Calculated properties

## In3Ga4P4As3 in R3m
r²SCAN+rVV10 results
hole mass (harmonic mean over directions): 0.181 m_e